{"formula": "Ag2AsInS4", "sg": "No. 1", "xc": "r2SCAN meta-GGA", "wavenumber of the highest-lying longitudinal polar phonon [cm^-1]": 346}
{"formula": "C10H8CoN6O4S2", "sg": "No. 2", "xc": "r2SCAN+rVV10 and HSE06", "wavenumber of the highest-lying longitudinal polar phonon [cm^-1]": 3228}
{"formula": "BaS3Te", "sg": "No. 33", "xc": "r2SCAN and r2SCAN+rVV10", "wavenumber of the highest-lying longitudinal polar phonon [cm^-1]": 371}
{"formula": "ammonium lithium monofluorophosphate", "sg": "No. 14", "xc": "r2SCAN and r2SCAN+rVV10", "wavenumber of the highest-lying longitudinal polar phonon [cm^-1]": 3387}
{"formula": "zinc-blende CdS", "sg": "F-43m", "xc": "r2SCAN meta-GGA", "wavenumber of the highest-lying longitudinal polar phonon [cm^-1]": 293, "experimental value": "zone-centre LO phonon = 305 cm⁻¹ (zincblende, approximate)"}
{"formula": "O9Sr3W2", "sg": "No. 15", "xc": "r2SCAN meta-GGA", "wavenumber of the highest-lying longitudinal polar phonon [cm^-1]": 897}
{"formula": "monoclinic dysprosium(III) oxide", "xc": "r2SCAN meta-GGA", "wavenumber of the highest-lying longitudinal polar phonon [cm^-1]": 632}
{"formula": "CsMgPO4·6H2O", "sg": "No. 186", "xc": "r2SCAN and r2SCAN+rVV10", "remark": "has imaginary modes", "wavenumber of the highest-lying longitudinal polar phonon [cm^-1]": 3355}